r2SCAN on HSE06 geometries run on rock-salt MgO, Rh incorporated on the Mg sublattice, charge -1, spin 1, about Oh symmetry, nucleus: Rh with 6 O at 2.28 Å, part of the defect and with the most spin (remark: transition-metal guests' couplings missed their lab check; the orbital term is left out, and may be large) finished: isotropic ¹⁰³Rh hyperfine coupling a = 83.9 MHz, axial ¹⁰³Rh hyperfine coupling b (A∥ = a + 2b) = 0.00 MHz
r2SCAN on HSE06 geometries run on monoclinic ZrO2 (P21/c), Rh on Zr's site, charge +2, spin 3/2, about C1 symmetry, nucleus: Rh with 6 O at 1.83 to 2.13 Å, part of the defect and with the most spin (remark: transition-metal guests' couplings missed their lab check; a lower, rearranged state exists; the orbital term is left out, and may be large) finished: isotropic ¹⁰³Rh hyperfine coupling a = 24.3 MHz, axial ¹⁰³Rh hyperfine coupling b (A∥ = a + 2b) = -5.66 MHz